Computed values

* Zr4Cr4Si7 [I4/mmm, #139]: DFT (r2SCAN) incompressibility 135 GPa
* NbS2 [R-3m]: r²SCAN+rVV10 volume 21.3 Å^3/atom
* LaZn3 [R-3m, #166]: DFT (r2SCAN) per-atom electron population of the occupied La(5d) states 3.0, occupied La 5d band centre relative to E_F -1.92 eV, per-atom electron population of the occupied La(4f) states 0.2, occupied La 4f band centre relative to E_F -1.19 eV, per-atom electron population of the occupied Zn(3d) states 10, occupied Zn 3d band centre relative to E_F -7.36 eV
* CeHf3O8 [P-1, #2]: DFT (r2SCAN) per-atom electron population of the occupied O(2p) states 4.9, DOS-weighted average of E − E_VBM over occupied O 2p states -2.13 eV
* C4H6CuO6 [P21/c]: r²SCAN+rVV10 principal EFG component V_zz at the Cu site -15.0 ×10²¹ V/m², electric field gradient asymmetry η at the copper nucleus 0.35, Cu quadrupolar coupling magnitude 79.6 MHz, highest nuclear quadrupole resonance frequency of copper 40.6 MHz
* ordered Ba0.5Ca0.5Pd2 [F-43m, #216]: DFT (r2SCAN) Ba 5d PDOS at E_F (states/eV/Ba atom) 0.36, Ca 3d PDOS at E_F (states/eV/Ca atom) 0.13, Pd 4d PDOS at E_F (states/eV/Pd atom) 0.15
* La4O2Se3 [C2/m, #12]: DFT (r2SCAN) average QTAIM charge of La 1.76 e, average QTAIM charge of O -1.37 e, average QTAIM charge of Se -1.43 e
* ZrCr3 [R-3m, #166]: DFT (r2SCAN) plasma energy 1.78 eV, RMS Fermi velocity 1.90 ×10⁵ m/s, bulk resistivity × electron mean free path 32.2 ×10⁻¹⁶ Ω m², ω_p,min 1.54 eV, maximum plasma energy ħω_p 2.19 eV, ρλ product along the best axis 22.5 ×10⁻¹⁶ Ω m²
* Ba5Ge2Te2 [Cmce, #64]: r²SCAN+rVV10 NN Ge–Ge separation 2.72 angstrom, closest Ba–Ge contact distance 3.42 angstrom, closest Ba–Te contact distance 3.51 angstrom
* SrEuCd2Pb2 [P3m1, #156]: DFT (r2SCAN) magnetic moment per atom 0.00 Bohr magnetons per atom
* Ti2Mn3Fe [R-3m]: DFT (r2SCAN) average atomic basin volume of titanium from Bader analysis 10.8 Å^3, average atomic basin volume of manganese from Bader analysis 14.3 Å^3, average atomic basin volume of iron from Bader analysis 14.8 Å^3
* RbNb4Br11 [Pmma, #51]: r²SCAN+rVV10 density of states effective mass for electrons 2.8 m0, effective conduction band density of states (300 K) 1.2e+20 per cm³, splitting between the lowest and second-lowest conduction bands 0.00 eV, hole eff. mass 3.0 m0, m_h* (DOS) 4.7 m0, effective density of states in the valence band at room temperature 2.5e+20 per cm³
* CuIrO4 [I41md, #109]: DFT (r2SCAN) DOS at the Fermi level (SOC included) 0.32 per eV per atom, cohesive energy E_c including the spin-orbit interaction 4.37 eV/atom
* ordered ZnGe0.5Si0.5P2 [I-4, #82]: r²SCAN shifted to the HSE06 gap refractive index at 589 nm (E ⊥ c) 3.43, n_c(589 nm) 3.48
* NaCoZrSe3 [P21/m, #11]: DFT (r2SCAN) volume 22.6 Å^3/atom
* KAgBeBr4 [P21/m, #11]: r²SCAN+rVV10 principal EFG component V_zz at the K site -0.78 ×10²¹ V/m², electric field gradient asymmetry η at the potassium nucleus 0.39, K quadrupolar coupling magnitude 1.14 MHz, highest nuclear quadrupole resonance frequency of potassium 0.586 MHz, principal EFG component V_zz at the Ag site -5.11 ×10²¹ V/m², electric field gradient asymmetry η at the silver nucleus 0.13